Computed values

A Ga atom (neighbours O at 1.81, 1.83, 1.89 and 1.89 Å; nearest metal In at 2.98 Å; 2.45 Å from the defect) at an O vacancy (charge +2; the missing O was bonded to 2 In and 1 Zn; nearest metals In at 2.2 Å, Ga at 2.4 Å, Zn at 2.7 Å, Ga at 3.0 Å and In at 3.0 Å) in amorphous InGaZnO4 (a-InGaZnO4) was studied in LAK on r2SCAN geometries (remark: such values missed their lab check; a learned potential made the glass), where its C_Q (e²qQ/h) of ⁷¹Ga equals -22.9 MHz and its quadrupolar asymmetry parameter ηQ equals 0.39.